## orthorhombic CoPd2Ni (Cmmm)
EAM (force field) results
incompressibility: 174 GPa